Simulation summary

We ran r²SCAN+SOC on a B substitutional on S (site 1 of 2) in Y₈CP₃S₄ (R-3m) (substituted fraction x = 1/8) and found that its density of states within about 0.4 eV of the Fermi energy is 0.211 states/eV per atom.

We ran mBEEF on the (100) surface of SrO3 (Aea2) (17.6 Å film) and found that its calculated minimum vertical band gap is 3.161 eV.

When Ba₄Sr₄Ge₄AsSe₁₅ (Cm) is calculated with r²SCAN, the largest atomic spin magnetic moment is 0.385 μB.

We ran GGA-PBEsol on a Sn substitutional on Au in Ni₄AuIn (F-43m) (substituted fraction x = 1/4) (remark: not the ground state; doubtful) and found that its density of states within about 0.4 eV of the Fermi energy is 1.076 states/eV per atom.

When Nb₄Sn₃ (I4/mmm) is calculated with HSE, the density of states within about 0.2 eV of the Fermi energy is 0.453 states/eV per atom.

When Ti₃Zn₂N (P4₁32) is calculated with HSE, the density of states within about 0.4 eV of the Fermi energy is 0.721 states/eV per atom.

We ran r²SCAN+SOC on Ba₈Ca (001) (I4/mmm) (t_film = 9.4 Å) and found that its work function Φ is 2.3 eV.

When a Ba substitutional on Sr in CrB-type SrGe (Cmcm) (substituted fraction x = 1/16) is calculated with DFT-LDA (remark: doubtful: it includes the strain energy of another functional's geometry), the energy of substitution is 0.1 eV.

When Mn₁₂Co₁₂WGe₁₁ (P-62m) is calculated with GGA-PBEsol, the density of states within about 0.4 eV of the Fermi energy is 0.841 states/eV per atom, the DOS spin polarization near E_F is -13.71 % and the largest atomic spin magnetic moment is 2.527 μB.

When Ba₂PbF₆ (001) (Immm) (t_film = 19.2 Å) is calculated with HSE, the calculated E_gap is 5.6 eV.

When TaAlN₂ (11-20) (P3m1) (t_film = 9.3 Å) is calculated with HSE (remark: doubtful), the calculated E_gap is 0.5 eV.

When Ni₂Cu₇ (P-62m) is calculated with PET-OMat-S (machine-learned potential), the single-crystal elastic constant C44 is 17.28 GPa and the Hill-averaged Poisson ratio is 0.379.